First-principles data

[GGA-PBE] WMoS4, sheet: E_vac − E_CBM = 4.10 eV
[GGA-PBEsol] RhCu3 in Cmme, orthorhombic: mass density = 9.968 g/cm³, mean distance to the closest neighbouring atom = 2.473 Å, lattice constant a = 2.652 Å, unit-cell parameter b = 4.338 Å, c lattice constant = 17.00 Å, average of the 14 shortest interatomic distances from the Rh site = 2.743 Å
[vdW-DF-C09] FeNi2O3 in P-3m1, trigonal, (10-10)-plane biaxial strain: +0.8% (remark: not the ground state): net magnetic moment μ = 1.15 μ_B/atom
[GGA-PBE] HfVO4 in I-4m2, tetragonal, biaxially strained by -3% in the (001) plane, cell otherwise fixed: mean distance to the closest neighbouring atom = 1.927 Å, smallest first-neighbour distance of oxygen = 1.909 Å, maximum distance from O to its first-shell neighbors = 2.181 Å
[GGA-PBE] carbon (C), isolated sheet, uniaxial strain ε_yy = +0.5%, y in-plane and ⊥ shortest lattice vector (remark: doubtful: the k-mesh, or the interpolation on it, may be too coarse): mean distance to the closest neighbouring atom = 1.422 Å, smallest first-neighbour distance of carbon = 1.422 Å, maximum distance from C to its first-shell neighbors = 1.433 Å, resulting in-plane strain in the transverse direction = -0.196 %
[r2SCAN+rVV10] WMoS3Se, sheet (remark: doubtful): E_vac − E_CBM = 4.27 eV
[GGA-PBEsol] CoNiSn in P3m1: mass density = 9.845 g/cm³, mean distance to the closest neighbouring atom = 2.494 Å, lattice constant a = 4.211 Å, c lattice constant = 5.191 Å, average of the 14 shortest interatomic distances from the Sn site = 2.796 Å
[PET-OMat-S (machine-learned potential)] Ca2SnPI3 in P4/mmm: elastic stiffness c44 = 10.48 GPa, polycrystalline Poisson's ratio ν (Hill average) = 0.279, longitudinal acoustic velocity (polycrystalline average) = 3.598 km/s, aggregate shear-wave velocity V_S = 1.993 km/s, elastic Debye temperature θ_D = 203.0 K
[SevenNet-0 (machine-learned potential)] BiSb3Se6, isolated sheet, under an in-plane biaxial strain of +1.5%: ΔE vs. the undeformed cell = 1.940 meV atom⁻¹, average in-plane stress (tensile positive) = 0.669 N/m
[GGA-PBEsol] SiGe5N8 in Pm, monoclinic, (001)-plane biaxial strain: -2.4%: electron band mass = 0.30 m₀
[PET-OMat-S (machine-learned potential)] ZrAlC2 in P4/mmm, tetragonal: formation energy from the elements = -0.04 eV/atom
[LDA] Hf3Ti3C4 in P3m1, trigonal, under 8 GPa: DOS within ~0.2 eV of E_F = 0.419 states/eV per atom
[PBE+D4+U] Cs2CuAlCl6 in Fm-3m, cubic: volume per atom = 24.9 Å3/atom
[GGA-PBE] BaPb2Ti3O9 in Cmmm: hole effective mass (harmonic mean over directions) = 0.653 m₀
[r²SCAN] GaBAsSb in Pmm2, orthorhombic: DOS within ~0.2 eV of E_F = 0.028 states/eV per atom
[LDA] AISe (AgInSe2) in P4/mmm, tetragonal, using the AgBiSe2 cell parameters (remark: doubtful): average Fermi velocity = 7.342 10⁵ m/s
[SevenNet-0 (machine-learned potential)] hafnium germanate (HfGeO4) in Cmmm, orthorhombic: isotropic shear modulus μ (Hill approximation) = 106.2 GPa, Hill-averaged Young's modulus = 271.9 GPa, polycrystalline Poisson's ratio ν (Hill average) = 0.281, longitudinal acoustic velocity (polycrystalline average) = 6.686 km/s, aggregate shear-wave velocity V_S = 3.693 km/s, elastic Debye temperature θ_D = 547.5 K
[GGA-PBE] GaAlSb2 in P-4m2, tetragonal, under uniaxial strain of +2% in the [110] direction: minimum optical phonon frequency ω_min at the Γ point (imaginary modes negative) = 59.12 cm^-1
[SCAN] CeAg2P2 in P4/nmm, tetragonal: maximum local spin moment = 0.853 Bohr magnetons
[r²SCAN] Si2CGe in I-42d, +2% biaxial strain in the (001) plane, other dimensions held: mean distance to the closest neighbouring atom = 2.077 Å, smallest first-neighbour distance of carbon = 1.975 Å, maximum distance from C to its first-shell neighbors = 1.975 Å
[GGA-PBE] In3ScO6 in R3, rhombohedral, using the In3GaO6 cell parameters: calculated min. direct gap = 2.357 eV
[EAM (force field)] palladium (Pd): bulk modulus B_0 = 195 GPa; vs experimental value: bulk modulus 180.8 GPa (300 K)
[PBE+D3(BJ)] chalcopyrite ZnSnP2 in I-42d, -3% uniaxial strain along [001]: calculated min. direct gap = 0.857 eV; vs experimental value: unstrained ZnSnP2 (chalcopyrite, I-42d): band gap 1.66 eV (at Γ)
[r²SCAN] In2AlAs3 in P3m1, trigonal: volume per atom = 26.5 Å3/atom